Simulation summary

Within PBE, lithium tantalate [Cmcm] (remark: doubtful: it includes the strain energy of another functional's geometry) is found to have a ΔE relative to R3c of 147.2 meV/atom.